DFT results

amorphous Al<sub>2</sub>O<sub>3</sub> surface at a coverage of 7.2 F atoms per nm², surface Al atom (bonded to 3 O and F, and to C of the adsorbate; 1.4 Å below the adsorbate-free surface's top heavy atom) beside reacted GaMe3 (split into C2H6Ga (on F) and CH3 (on Al)), coverage 0.90 per nm² / PBEsol ΔSCF on r2SCAN+rVV10 geometries (remark: its lab check passed, but had no case like this; one small patch, and a learned potential made the glass; the surface is metastable, as it has a lower form; other products may be lower) / core-level Al 2p3/2 binding-energy shift (relative to the substrate's own line) -0.19 eV